First-principles data

* Pt8SnGe in C2/m: HSE06 formation energy -0.30 eV/atom